Simulation summary

Calculations on InAl2N3 (P3m1) (-3% uniaxial strain along [1-100]) with PBEsol yield a lattice parameter a of 3.180 Å, a unit-cell edge length c of 15.97 Å, a crystal density of 4.905 g/cm³, a mean nearest-neighbour distance of 1.933 Å, a minimum first-shell distance around Al of 1.871 Å and a longest Al bond length in the first coordination shell of 1.949 Å.